Computed values

Ga3InN4 (Cm) was studied in PBEsol, where its volume equals 12.3 Å³/atom. BaCaTi2O6 (Amm2) was studied in MACE-MPA-0 (machine-learned potential), where its volume equals 12.7 Å³/atom.